Computed values

HSE06 on r2SCAN geometries gives an O atom (bonded to 1 Ga and 2 Zn; 3.92 Å from the defect) at interstitial H (charge -1; as H on metal; nearest metals Zn at 1.7 Å, In at 1.8 Å, Zn at 2.9 Å, In at 3.2 Å and Ga at 3.3 Å) in amorphous InGaZnO4 of low density (4.75 g/cm³) (remark: such values missed their lab check; a learned potential made the glass; usually not the lowest form at this charge) a NQCC C_Q for ¹⁷O of 5.21 MHz.

LAK on r2SCAN geometries gives an O atom (bonded to 4 In; 2.99 Å from the defect) at interstitial H (charge -1; as H on metal; nearest metals In at 1.8 Å, In at 1.9 Å, Ga at 2.8 Å, In at 3.4 Å and Ga at 3.5 Å) in a-In–Ga–Zn–O with cation ratio In:Ga:Zn = 2:1:1 (remark: such values missed their lab check; a learned potential made the glass; usually not the lowest form at this charge; the sign means little, as η is near 1) a NQCC C_Q for ¹⁷O of 1.87 MHz.

LAK on r2SCAN geometries gives an O atom (bonded to 1 In, 1 Ga and 2 Zn; 3.38 Å from the defect) at interstitial H (charge +1; as a hydroxyl; nearest metals Ga at 2.4 Å, Zn at 2.5 Å, Ga at 2.5 Å, Ga at 2.8 Å and In at 2.9 Å) in a-In–Ga–Zn–O with cation ratio In:Ga:Zn = 2:2:1 (remark: such values missed their lab check; a learned potential made the glass; includes a lasting rearrangement of the glass) a NQCC C_Q for ¹⁷O of 3.33 MHz.